{"compound": "delafossite CuRhO2", "method": "DFT-r2SCAN", "electron effective mass [m_0]": 0.56}
{"compound": "halite (NaCl)", "method": "HSE06+D3(BJ)", "calculated smallest direct gap [eV]": 6.562, "experiment": "band gap = 8.9 eV"}